{"compound": "trigonal VBrCl", "space_group": "P3m1, #156", "method": "r2SCAN+U+rVV10", "E_form [eV/atom]": -1.41}
{"compound": "rhombohedral RbKF2", "space_group": "R-3m, #166", "method": "r2SCAN", "E_form [eV/atom]": -2.89}
{"compound": "monoclinic Na2YUTe4", "space_group": "P2/m, #10", "method": "r2SCAN+rVV10", "E_form [eV/atom]": -1.36}
{"compound": "K4Tc2OCl10", "space_group": "I4/mmm", "method": "r2SCAN+rVV10", "E_form [eV/atom]": -1.78}
{"compound": "triclinic C10H20N4O3", "space_group": "P-1, #2", "method": "r2SCAN+rVV10", "E_form [eV/atom]": -0.26}
{"compound": "tetragonal MnNi14Sb", "space_group": "P4/mmm, #123", "method": "r2SCAN", "E_form [eV/atom]": -0.04}
{"compound": "orthorhombic Na2NpCl5", "space_group": "Cmcm, #63", "method": "r2SCAN+U", "E_form [eV/atom]": -2.20}
{"compound": "hexagonal Hf6AuSb2", "space_group": "P-62m, #189", "method": "r2SCAN", "E_form [eV/atom]": -0.52}
{"compound": "LaY8", "space_group": "Fmm2", "method": "r2SCAN", "E_form [eV/atom]": 0.05}
{"compound": "tetragonal Y2RhIr", "space_group": "P4/mmm, #123", "method": "r2SCAN", "E_form [eV/atom]": -0.88}
{"compound": "Ca3Ag7Ga2", "space_group": "R-3m", "method": "r2SCAN", "E_form [eV/atom]": -0.25}
{"compound": "triclinic MgCrV(PO4)2F2", "space_group": "P1, #1", "method": "r2SCAN+U", "E_form [eV/atom]": -2.75}
{"compound": "orthorhombic Ta5Ru6Rh", "space_group": "Immm, #71", "method": "r2SCAN", "E_form [eV/atom]": -0.41}
{"compound": "cubic UIn3", "space_group": "Pm-3m, #221", "method": "r2SCAN", "E_form [eV/atom]": -0.31, "lab value": "formation enthalpy = -63.7 kJ/mol (AuCu3 type, 298 K, dynamic differential calorimetry)"}
{"compound": "monoclinic Mg2Pt2Al3", "space_group": "C2/m, #12", "method": "r2SCAN", "E_form [eV/atom]": -0.83}
{"compound": "tetragonal La2MgPt3Ga4", "space_group": "P-4m2, #115", "method": "r2SCAN", "E_form [eV/atom]": -0.95}
{"compound": "RbNpNbO6", "space_group": "Imma", "method": "r2SCAN", "E_form [eV/atom]": -2.85}
{"compound": "triclinic C18H17NO3S", "space_group": "P-1, #2", "method": "r2SCAN+rVV10", "E_form [eV/atom]": -0.13}
{"compound": "orthorhombic Co5Si", "space_group": "Cmmm, #65", "method": "r2SCAN", "E_form [eV/atom]": -0.09}
{"compound": "tetragonal LaInSn6", "space_group": "P4/mmm, #123", "method": "r2SCAN", "E_form [eV/atom]": -0.16}
{"compound": "La4Pd12Cu", "space_group": "Im-3m", "method": "r2SCAN", "E_form [eV/atom]": -0.79}
{"compound": "orthorhombic CaMg2Ga10", "space_group": "Fmmm, #69", "method": "r2SCAN", "E_form [eV/atom]": -0.07}
{"compound": "cubic Fr2TlScCl6", "space_group": "Fm-3m, #225", "method": "r2SCAN+rVV10", "E_form [eV/atom]": -2.23}
{"compound": "orthorhombic V12FeSi3", "space_group": "Pmmm, #47", "method": "r2SCAN", "E_form [eV/atom]": -0.40}